First-principles data

PBEsol predicts that Co at the Fe position (Co_Fe) (next to 4 Fe, 2 Ni, 2 Pd and 4 Pt) in orthorhombic Fe3PtPdNi in Amm2 (1/18 substitution) has a D(E) averaged from about 0.4 eV below to about 0.4 eV above EF of 0.749 states/eV per atom, a spin polarization near the Fermi level of -42.49 %, a net magnetic moment of the simulation cell (spin only) of 57.53 μ_B and a max. atomic spin moment ms of 2.875 μ_B.
r2SCAN predicts that L10 NiFe(110) surface in P4/mmm (10.5 Å thick) has a D(E) averaged from about 0.2 eV below to about 0.2 eV above EF of 0.744 states/eV per atom and a max. atomic spin moment ms of 3.133 μ_B.